Calculated properties

formula  system  theory  remark  thermochemical reaction threshold ΔE(0 K) [eV]
gas-phase dissociative ionization e⁻ + GaCl3(SMe2) → GaCl2(SMe2) + Cl⁺ + 2 e⁻  -  CCSD(T)//ωB97X-D3(BJ)  not checked against measurements  17.34
gas-phase ion-pair formation e⁻ + Cu(acac)(NMe3) → Cu(NMe3)⁺ + acac⁻ + e⁻  acac: acetylacetonato  B2GP-PLYP-D3(BJ)//ωB97X-D3(BJ)  not checked against measurements  6.97
gas-phase dissociative ionization e⁻ + MgCp2(NH3) → MgCp(NH3)⁺ + Cp + 2 e⁻  -  PBE0-D3(BJ)//ωB97X-D3(BJ)  not checked against measurements  8.01
gas-phase dissociative ionization e⁻ + ZnMe(NC4H8) → Zn(NC4H8) + CH3⁺ + 2 e⁻  ligand: pyrrolidino  CCSD(T)//ωB97X-D3(BJ)  not checked against measurements  13.11
gas-phase ion-pair formation e⁻ + MoCl(NCMe)2 → Mo(NCMe)2⁺ (rearranged) + Cl⁻ + e⁻  NCMe: acetonitrile  PBE0-D3(BJ)//ωB97X-D3(BJ)  not checked against measurements  6.43
gas-phase dissociative ionization e⁻ + MgCp(SiH3) → MgCp + SiH3⁺ + 2 e⁻  -  CCSD(T)//ωB97X-D3(BJ)  not checked against measurements  10.74
gas-phase dissociative electron attachment e⁻ + CoCp(CO)(py) → CoCp(CO)⁻ + pyridine  py: pyridine  ωB97M-V//ωB97X-D3(BJ)  not checked against measurements; a ground state's spin is unsure; spin-contaminated  -0.18
gas-phase ion-pair formation e⁻ + NbCl4(OtBu) → NbCl4⁻ + OtBu⁺ (rearranged) + e⁻  -  B2GP-PLYP-D3(BJ)//ωB97X-D3(BJ)  not checked against measurements  7.04
the gas-phase dissociative electron attachment e⁻ + Sc(iPr)Cl2 → ScCl2 + iPr⁻  -  r²SCAN-D4//ωB97X-D3(BJ)  not checked against measurements  3.04
gas-phase dissociative electron attachment e⁻ + TaCl4(hfac) → TaCl3(hfac) + Cl⁻  hfac: hexafluoroacetylacetonato  r²SCAN-D4//ωB97X-D3(BJ)  not checked against measurements  -0.35
the gas-phase dissociative ionization e⁻ + WCp(CO) → WCp⁺ + CO + 2 e⁻  -  CCSD(T)//ωB97X-D3(BJ)  not checked against measurements; a ground state's spin is unsure  8.51
gas-phase dissociative ionization e⁻ + IrMe(CO)3 → IrMe(CO)2⁺ + CO + 2 e⁻  -  CCSD(T)//ωB97X-D3(BJ)  not checked against measurements  9.92